Computed values

According to HISS, H_i point defect near the interface of a-Al2O3 on a-InGa3Zn2O8 (site in a-InGa3Zn2O8 at 4.0 Å from interface no. 1, bound to 1 O in the +1 state and to 1 Ga plus 1 Zn in the -1 state) (remark: one site in one model; one charge is only metastable; the glass itself may hold the carrier; includes a wider rearrangement of the stack; the same calculation in HSE06 missed its lab check) has a transition level above valence band of amorphous InGa3Zn2O8 (+1/-1) of 4.07 eV.